DFT results

formula  space group  case  functional  remark  result
wurtzite-stannite MgCu2SiSe4  -  -  r2SCAN  -  distance from magnesium to the furthest atom in its first coordination sphere 2.606 Å
MgCdSSe  Pmm2  -  r2SCAN  -  distance from magnesium to the furthest atom in its first coordination sphere 2.559 Å
MgCd2Te3  Cmc21  -1.5% uniaxial strain along [001]  r2SCAN  -  distance from magnesium to the furthest atom in its first coordination sphere 2.794 Å; average transverse strain 0.445 %
Mg3Te2S  Cc  under biaxial strain of +0.75% in the (001) plane  r2SCAN  -  distance from magnesium to the furthest atom in its first coordination sphere 2.821 Å; strain along the (001) plane normal -0.572 %
high-pressure clinoenstatite (magnesium metasilicate)  -  at 2 GPa  HSE06  -  distance from magnesium to the furthest atom in its first coordination sphere 2.319 Å; relative volume change -1.902 %
MgCd2ZnSO3  Pm  +0.8% strain applied along the [010] axis  HSE06  -  distance from magnesium to the furthest atom in its first coordination sphere 2.084 Å; average transverse strain -0.273 %
Mg2Cd3Se2Te3  Imm2  at 8 GPa  r2SCAN  -  distance from magnesium to the furthest atom in its first coordination sphere 2.654 Å; relative volume change -12.93 %
orthorhombic magnesium silicon nitride  -  -  r2SCAN  -  distance from magnesium to the furthest atom in its first coordination sphere 2.123 Å
ordered Mg0.5Zn0.5O  Pmmn  under biaxial strain of +2% in the (100) plane  r2SCAN  -  distance from magnesium to the furthest atom in its first coordination sphere 2.159 Å; strain along the (100) plane normal -1.199 %
Mg2Hf2AsP3  Pm  at 6 GPa  r2SCAN  -  distance from magnesium to the furthest atom in its first coordination sphere 2.654 Å; relative volume change -5.623 %
BaMg2O3  Immm  at 4 GPa  r2SCAN  -  distance from magnesium to the furthest atom in its first coordination sphere 2.080 Å; relative volume change -3.105 %
ordered Mg0.75Zn0.25O  Cmmm  under biaxial strain of +2.4% in the (001) plane  r2SCAN  -  distance from magnesium to the furthest atom in its first coordination sphere 2.158 Å; strain along the (001) plane normal -1.145 %
Sr2Mg2PdPtSi4  C222  under biaxial strain of +2.25% in the (100) plane  r2SCAN  -  distance from magnesium to the furthest atom in its first coordination sphere 2.649 Å; strain along the (100) plane normal -1.437 %
huanzalaite (magnesium wolframate)  -  under biaxial strain of -0.8% in the (001) plane  r2SCAN  -  distance from magnesium to the furthest atom in its first coordination sphere 2.134 Å; strain along the (001) plane normal 0.543 %
magnesium pyrovanadate (Mg2V2O7)  P-1  -0.8% strain applied along the [100] axis  r2SCAN  -  distance from magnesium to the furthest atom in its first coordination sphere 2.251 Å; average transverse strain 0.301 %
Mg3Zn2O5  C2/m  -0.75% biaxial strain in the (010) plane  HSE06  -  distance from magnesium to the furthest atom in its first coordination sphere 2.109 Å; strain along the (010) plane normal 0.445 %
MgY4Se7  Cm  +2% strain applied along the [010] axis  PBEsol  -  distance from magnesium to the furthest atom in its first coordination sphere 2.772 Å; average transverse strain -0.526 %
MgCd2SeTe2  Cm  at 8 GPa  r2SCAN  -  distance from magnesium to the furthest atom in its first coordination sphere 2.661 Å; relative volume change -12.84 %
MgCd2WO6  R3  +4.5% [0001]/[11-20] shear strain  r2SCAN  doubtful: two programs disagree under PBEsol  distance from magnesium to the furthest atom in its first coordination sphere 2.179 Å
CaMg2CdO4  Cmmm  under biaxial strain of -3% in the (001) plane  r2SCAN  -  distance from magnesium to the furthest atom in its first coordination sphere 2.259 Å; strain along the (001) plane normal 2.145 %
Mg2Cd2HgSeTe4  Cm  under biaxial strain of -3% in the (010) plane  HSE06  -  distance from magnesium to the furthest atom in its first coordination sphere 2.781 Å; strain along the (010) plane normal 2.911 %
Mg3VO4  P2/c  under biaxial strain of -1.2% in the (100) plane  HSE06  -  distance from magnesium to the furthest atom in its first coordination sphere 2.112 Å; strain along the (100) plane normal 0.612 %
MgCd2HgS4  Pm  -1.2% uniaxial strain along [001]  r2SCAN  -  distance from magnesium to the furthest atom in its first coordination sphere 2.467 Å; average transverse strain 0.427 %
MgIr3  Imm2  -2.25% biaxial strain in the (001) plane  r2SCAN  -  distance from magnesium to the furthest atom in its first coordination sphere 2.831 Å; strain along the (001) plane normal 1.807 %
MgCd2S3  Immm  -  r2SCAN  -  distance from magnesium to the furthest atom in its first coordination sphere 2.692 Å